DFT results

compound; space group; system; method; remark; result; experimental value
In2Ca3As4; Pnnm, no. 58; As vacancy defect, Wyckoff position 4g (0.26, 0.57, 0); HSE06; -; "transition level above valence band (+1/0) 0.47 eV; transition level below conduction band (+1/0) 0.40 eV; transition level above valence band (0/-1) 0.57 eV; transition level below conduction band (0/-1) 0.30 eV"; -
MgGeSb2; I-42d, no. 122; Sb antisite on the Ge site; HSE06; -; "transition level above valence band (+1/0) 0.89 eV; transition level below conduction band (+1/0) 0.11 eV"; -
MgB9N; R-3m, no. 166; N vacancy defect; HSE06; further charges may be stable; "transition level above valence band (+1/0) 1.93 eV; transition level below conduction band (+1/0) 0.44 eV"; -
hawleyite (CdS); -; Ti interstitial defect; r2SCAN with HSE06 band edges; further charges may be stable; "transition level above valence band (+3/+2) 1.20 eV; transition level below conduction band (+3/+2) 0.91 eV"; -
Bi6HfO8(PO4)2; C2; Nb on Hf's site; r2SCAN with HSE06 band edges; further charges may be stable; "transition level above valence band (+1/0) 3.49 eV; transition level below conduction band (+1/0) 0.63 eV; transition level above valence band (0/-3) 3.99 eV; transition level below conduction band (0/-3) 0.12 eV"; -
SnIn2O5; Cmcm, no. 63; Sn vacancy defect; r2SCAN with HSE06 band edges; -; "transition level above valence band (+2/+1) 0.68 eV; transition level below conduction band (+2/+1) 2.24 eV"; -
RbHfF5; Cmce; Ta on Hf's site; r2SCAN with HSE06 band edges; -; "transition level above valence band (0/-1) 8.38 eV; transition level below conduction band (0/-1) 0.73 eV"; -
Ba2Nb2O7; Cmc21; Ti on Nb's site, site 4a at 0 0.44 0.99; r2SCAN with HSE06 band edges; further charges may be stable; "transition level above valence band (+2/-1) 1.05 eV; transition level below conduction band (+2/-1) 3.21 eV"; -
Y2SrO4; Cmcm, no. 63; Mn incorporated on the Y sublattice; r2SCAN with HSE06 band edges; further charges may be stable; "transition level above valence band (+2/+1) 0.52 eV; transition level below conduction band (+2/+1) 4.18 eV; transition level above valence band (+1/0) 2.00 eV; transition level below conduction band (+1/0) 2.70 eV"; -
SnCdCu2Se3S; Cm, no. 8; Cd vacancy defect; HSE06; further charges may be stable; "transition level above valence band (0/-2) 0.17 eV; transition level below conduction band (0/-2) 0.56 eV"; -
ScInO3; R-3; interstitial Sc; r2SCAN with HSE06 band edges; further charges may be stable; "transition level above valence band (+2/+1) 3.99 eV; transition level below conduction band (+2/+1) 0.89 eV"; -
Ge; -; substitutional Te dopant; DD-RSH-CAM; further charges may be stable; "transition level above valence band (+2/+1) 0.47 eV; transition level below conduction band (+2/+1) 0.21 eV"; Ge (Fd-3m): defect level below the conduction band 0.3 eV (for Te, double donor, second ionization), defect level below the conduction band 0.3 eV (for Te, donor, second of two levels)
Sr2CaO3; P-3m1; Fe on Ca's site; r2SCAN with HSE06 band edges; -; "transition level above valence band (+3/+2) 0.36 eV; transition level above valence band (+2/+1) 1.00 eV"; -
Na2Ge3P3; C2/m, no. 12; H interstitial defect; HSE06; -; "transition level above valence band (+1/-1) 1.40 eV; transition level below conduction band (+1/-1) 0.33 eV"; -
rhombohedral LaAlO3; R-3c; Hf on Al's site next to Hf on Al's site; r2SCAN; "the host may rearrange around Hf_Al–Hf_Al(-1); the host may rearrange around Hf_Al–Hf_Al(-2); at or just beyond a band edge in HSE06"; transition level above valence band (-1/-2) 4.67 eV; -
Cu3POSe3; Cm, no. 8; native Se interstitial; HSE06; further charges may be stable; "transition level above valence band (0/-1) 0.33 eV; transition level below conduction band (0/-1) 0.94 eV; transition level above valence band (-1/-2) 1.14 eV; transition level below conduction band (-1/-2) 0.13 eV"; -
Zn2BaO3; Immm, no. 71; La incorporated on the Ba sublattice; r2SCAN with HSE06 band edges; further charges may be stable; "transition level above valence band (+1/0) 3.14 eV; transition level below conduction band (+1/0) 0.01 eV"; -
alpha-quartz SiO2; P3221; Al on Si's site next to C on O's site; HSE06; "Al_Si–C_O(-3) is lower with its parts further apart; Al_Si–C_O(-3) may not be converged"; "transition level above valence band (-2/-3) 6.47 eV; transition level below conduction band (-2/-3) 1.34 eV"; -
BaSc2Si3O10; P21/m; Ba vacancy; HSE06; further charges may be stable; "transition level above valence band (+2/+1) 0.70 eV; transition level above valence band (+1/0) 0.91 eV"; -
tetragonal GaAgS2; -; native Ga interstitial; HSE06; -; "transition level above valence band (+3/+1) 0.92 eV; transition level below conduction band (+3/+1) 1.36 eV"; -
ordered Ca3SbAs0.5P0.5; P2_1/c, no. 14; Sb vacancy defect; DD-RSH-CAM; -; "transition level above valence band (+3/+2) 0.54 eV; transition level below conduction band (+3/+2) 1.34 eV; transition level above valence band (+2/+1) 0.91 eV; transition level below conduction band (+2/+1) 0.97 eV; transition level above valence band (+1/0) 1.72 eV; transition level below conduction band (+1/0) 0.17 eV"; -
CaB4S7; Pmn2_1, no. 31; native B interstitial; DD-RSH-CAM; further charges may be stable; "transition level above valence band (-1/-3) 3.36 eV; transition level below conduction band (-1/-3) 0.82 eV"; -
BiAg2SbSe4; Imma, no. 74; Se vacancy defect, site multiplicity 8, Wyckoff letter h, frac. coords 0 0.0 0.25; HSE06; further charges may be stable; "transition level above valence band (+2/0) 0.23 eV; transition level below conduction band (+2/0) 0.43 eV; transition level above valence band (0/-2) 0.58 eV; transition level below conduction band (0/-2) 0.08 eV"; -
ScGeSbO6; P42nm; Sb vacancy; r2SCAN with HSE06 band edges; -; "transition level above valence band (+3/+2) 0.97 eV; transition level below conduction band (+3/+2) 2.82 eV"; -